{"compound": "monoclinic HfNi11P", "space_group": "C2/m", "system": "Vac_Ni (q = 0) defect (next to 1 Hf, 12 Ni and 1 P), 26-atom supercell, elemental reference states", "method": "r2SCAN", "formation energy [eV]": 1.17}
{"compound": "monoclinic Cd3S2Se", "space_group": "Cc", "method": "HSE06", "calculated band gap [eV]": 1.96}
{"compound": "triclinic MoNaO2", "space_group": "P-1", "method": "r2SCAN+D3(BJ)", "calculated widest gap near the Fermi level [eV]": 1.208, "calculated gap between filled and empty levels [eV]": 1.208}
{"compound": "triclinic FeRh2Se4", "space_group": "P-1", "method": "r2SCAN-L", "largest spin moment on one atom [μB]": 3.076}